compound; system; method; remark; smallest unit cell dimension [Å]; middle value of the three lattice constants [Å]; length of the longest cell axis [Å]; cell volume divided by the number of formula units [Å3]; maximum ionic displacement relative to the ideal sites [Å]
anatase TiO2 with 2 Al for Ti and 1 O vacancy in 8 formula units; lowest arrangement found, stress-free, space group P-1; r2SCAN+rVV10; "not checked against measurements; the anatase cell is partly reconstructed; a lower form of the anatase cell exists"; 3.404; 3.623; 10.292; 30.90; 1.28
4H-structured PbTiO₃; stress-free, space group Cmc21; r2SCAN+rVV10; "not checked against measurements; functionals give different forms of the 4H hexagonal cell; the 4H hexagonal cell's phonons weren't tested"; 5.532; 5.807; 9.620; 67.93; 0.86
anatase TiO₂ co-doped with 1 Sr on Ti and 2 F on O sites per 8 formula units; lowest-energy configuration found, relaxed to zero stress, space group P4̄2m; r2SCAN+rVV10; not checked against measurements; 3.788; 3.788; 10.514; 37.71; 0.88
TiO₂:Ge (α-PbO₂ structure, 2 Ge_Ti in the 8-f.u. cell); one quasi-random cell, stress-free, space group Pc; r2SCAN+rVV10; "not checked against measurements; the α-PbO2-type cell's phonons weren't tested"; 4.496; 4.858; 5.435; 29.68; 0.10
TiO₂:Ga,Ta (α-PbO₂ type, 1 Ga_Ti + 1 Ta_Ti per 16 f.u.); most favorable arrangement found, C2 symmetry, no external stress; r2SCAN+rVV10; "not checked against measurements; the α-PbO2-type cell's phonons weren't tested"; 4.545; 4.898; 5.506; 30.64; 0.12
SmAlO₃ with the ilmenite structure; space group R3̄, zero stress; r2SCAN+rVV10; "not checked against measurements; the ilmenite-type cell's phonons weren't tested"; 5.245; 5.245; 14.706; 58.39; 0.15
anatase TiO₂ co-doped with 2 Ga and 1 W on Ti sites per 8 formula units; most stable ordering identified (Cm), optimized at zero stress; r2SCAN+rVV10; not checked against measurements; 3.765; 3.779; 9.632; 34.26; 0.09
α-PbO2-type TiO2 with 2 Dy for Ti and 1 O vacancy in 12 formula units; lowest arrangement found, stress-free, space group P1; r2SCAN+rVV10; "not checked against measurements; the α-PbO2-type cell is partly reconstructed; the α-PbO2-type cell's phonons weren't tested"; 4.645; 5.031; 5.578; 32.54; 0.72
Be-substituted anatase TiO₂ with 1 Be on the Ti sublattice and 1 vacancy on the O sublattice per 12 f.u.; most stable ordering identified (Cm), optimized at zero stress; r2SCAN+rVV10; not checked against measurements; 3.677; 3.770; 9.728; 33.70; 0.59
TiO₂:Ga,Sb (α-PbO₂ type, 1 Ga_Ti + 1 Sb_Ti per 8 f.u.); most favorable arrangement found, C2 symmetry, no external stress; r2SCAN+rVV10; "not checked against measurements; the α-PbO2-type cell's phonons weren't tested"; 4.538; 4.917; 5.517; 30.78; 0.08
α-PbO2-type TiO2 with 1 Mg for Ti and 2 F for O in 16 formula units; lowest arrangement found, stress-free, space group C2; r2SCAN+rVV10; "not checked against measurements; the α-PbO2-type cell's phonons weren't tested"; 4.533; 4.905; 5.508; 30.62; 0.12
anatase TiO₂ co-doped with 1 Y and 1 V on Ti sites per 8 formula units; most stable ordering identified (Cm), optimized at zero stress; r2SCAN+rVV10; not checked against measurements; 3.695; 3.828; 10.224; 36.16; 0.59
brookite TiO₂:Gd (2 Gd_Ti + 1 V_O per 8 f.u.); lowest-energy configuration found, relaxed to zero stress, space group P1̄; r2SCAN+rVV10; "not checked against measurements; the brookite cell is partly reconstructed; the brookite cell's phonons weren't tested"; 5.036; 5.245; 10.307; 33.67; 1.14
anatase TiO₂ co-doped with 1 Sb on Ti and 1 N on O sites per 8 formula units; most stable ordering identified (Cm), optimized at zero stress; r2SCAN+rVV10; not checked against measurements; 3.790; 3.805; 9.658; 34.83; 0.10
anatase TiO2 with 2 In for Ti and 1 Mo for Ti in 8 formula units; lowest arrangement found, stress-free, space group P1; r2SCAN+rVV10; not checked against measurements; 3.778; 3.806; 10.212; 36.66; 0.70
α-PbO2-type TiO2 with 2 La for Ti and 2 Cl for O in 8 formula units; lowest arrangement found, stress-free, space group P21; r2SCAN+rVV10; "not checked against measurements; the α-PbO2-type cell is partly reconstructed; the α-PbO2-type cell's phonons weren't tested"; 5.150; 5.439; 5.654; 38.86; 1.17
4H hexagonal PbSnO3; stress-free, space group P31c; r2SCAN+rVV10; "not checked against measurements; the 4H hexagonal cell's phonons weren't tested"; 5.848; 5.848; 10.031; 74.26; 1.13
BaCeO₃ with the ilmenite structure; space group R3̄, zero stress; r2SCAN+rVV10; "not checked against measurements; the ilmenite-type cell's phonons weren't tested"; 6.172; 6.172; 16.648; 91.54; 0.14
Sc-substituted, oxygen-deficient TiO₂ (α-PbO₂ type, 2 Ti replaced and 1 O removed per 12 f.u.); most favorable arrangement found, P1 symmetry, no external stress; r2SCAN+rVV10; "not checked against measurements; the α-PbO2-type cell's phonons weren't tested"; 4.599; 4.962; 5.522; 31.49; 0.43
brookite TiO₂:Ca (1 Ca_Ti + 1 V_O per 8 f.u.); most favorable arrangement found, P1 symmetry, no external stress; r2SCAN+rVV10; "not checked against measurements; the brookite cell is partly reconstructed; the brookite cell's phonons weren't tested"; 5.346; 5.535; 9.561; 35.22; 1.18
Si-substituted anatase TiO₂ (4 Si on Ti sites per 8 formula units); stress-free P2221 structure, one SQS configuration; r2SCAN+rVV10; not checked against measurements; 3.625; 3.625; 9.054; 29.74; 0.21
4H-structured LaScO₃; space group P31c, zero stress; r2SCAN+rVV10; "not checked against measurements; the 4H hexagonal cell's phonons weren't tested"; 5.748; 5.748; 9.878; 70.65; 0.83
Lu-substituted anatase TiO₂ with 2 Lu on the Ti sublattice and 1 vacancy on the O sublattice per 12 f.u.; most favorable arrangement found, P1 symmetry, no external stress; r2SCAN+rVV10; not checked against measurements; 3.783; 3.857; 9.937; 36.25; 0.57
defect-pyrochlore-structured CaSnO₃; stress-free, space group Fd-3m; r2SCAN+rVV10; "not checked against measurements; the defect-pyrochlore cell's phonons weren't tested"; 10.365; 10.365; 10.365; 69.61; 0.27